Simulation summary

C42H24N16O2 (space group P-1, no. 2); r²SCAN+D3(BJ); shear modulus (VRH average): 5.89 GPa; VRH-averaged elastic modulus E: 15.62 GPa; polycrystalline Poisson's ratio ν (Hill average): 0.327
seifertite (SiO2) (space group Pbcn); r2SCAN; shear modulus (VRH average): 237.1 GPa; VRH-averaged elastic modulus E: 573.7 GPa; polycrystalline Poisson's ratio ν (Hill average): 0.210; longitudinal sound velocity v_l (polycrystalline): 12.19 km/s; polycrystalline transverse sound velocity: 7.386 km/s; vs measured: SiO2 (amorphous): Young's modulus = 70 GPa (bulk), Poisson's ratio = 0.17 (glass), transverse speed of sound = 3764 m/s (293 K, fused silica); SiO2 (amorphous, vitreous): shear modulus = 31 GPa (298 K); SiO2 (quartz, P3121): longitudinal speed of sound = 6.05 km/s
BaAu2SiSe4 (space group I222); MACE-MPA-0 (machine-learned potential); shear modulus (VRH average): 5.67 GPa; VRH-averaged elastic modulus E: 15.27 GPa; polycrystalline Poisson's ratio ν (Hill average): 0.346; longitudinal sound velocity v_l (polycrystalline): 1.961 km/s; polycrystalline transverse sound velocity: 0.952 km/s; elastic-constant Debye temperature T_D: 103.6 K
Sc6NiZn5 (space group Immm); PET-OMat-S (machine-learned potential); shear modulus (VRH average): 40.35 GPa; VRH-averaged elastic modulus E: 103.2 GPa; polycrystalline Poisson's ratio ν (Hill average): 0.278; longitudinal sound velocity v_l (polycrystalline): 5.145 km/s; polycrystalline transverse sound velocity: 2.851 km/s; elastic-constant Debye temperature T_D: 359.0 K
Zr2AuZn3 (space group R-3m, no. 166); PET-OMat-S (machine-learned potential); shear modulus (VRH average): 45.30 GPa; VRH-averaged elastic modulus E: 118.8 GPa; C11: 155.0 GPa; C12: 68.88 GPa; C13: 81.35 GPa; C33: 173.7 GPa
C5H5NSe3 (space group P-1, no. 2); PET-OMat-S+D3(BJ) (machine-learned potential); shear modulus (VRH average): 9.73 GPa; VRH-averaged elastic modulus E: 23.50 GPa; polycrystalline Poisson's ratio ν (Hill average): 0.208
Ta3Co2 (space group I4/mmm, no. 139); MACE-MPA-0 (machine-learned potential); shear modulus (VRH average): 69.05 GPa; VRH-averaged elastic modulus E: 185.7 GPa; C11: 292.5 GPa; C12: 189.6 GPa; C13: 145.7 GPa; C33: 261.4 GPa
Ba2Sr2SiGe (space group P-4m2, no. 115); PBEsol; shear modulus (VRH average): 12.42 GPa; VRH-averaged elastic modulus E: 31.95 GPa; C11: 40.34 GPa; C12: 22.44 GPa; C13: 11.67 GPa; C33: 52.00 GPa
HfTiBr6 (space group Fm-3m, no. 225); SevenNet-l3i5 (machine-learned potential) (remark: not the ground state); shear modulus (VRH average): 17.30 GPa; VRH-averaged elastic modulus E: 44.67 GPa; C11: 82.26 GPa; C12: 12.32 GPa; C44: 10.35 GPa; polycrystalline Poisson's ratio ν (Hill average): 0.291
UCd (space group P4/mmm); PET-OMat-S (machine-learned potential); shear modulus (VRH average): 49.05 GPa; VRH-averaged elastic modulus E: 118.9 GPa; C11: 155.1 GPa; C12: -15.48 GPa; C13: 56.05 GPa; C33: 125.5 GPa
NaSeO4 (space group P-1, no. 2); MACE-MPA-0 (machine-learned potential); shear modulus (VRH average): 14.01 GPa; VRH-averaged elastic modulus E: 36.00 GPa; polycrystalline Poisson's ratio ν (Hill average): 0.285; longitudinal sound velocity v_l (polycrystalline): 3.919 km/s; polycrystalline transverse sound velocity: 2.151 km/s; elastic-constant Debye temperature T_D: 288.4 K
BeAg2SnS4 (space group I-42m); PBEsol; shear modulus (VRH average): 22.29 GPa; VRH-averaged elastic modulus E: 60.47 GPa; C11: 82.59 GPa; C12: 60.62 GPa; C13: 61.15 GPa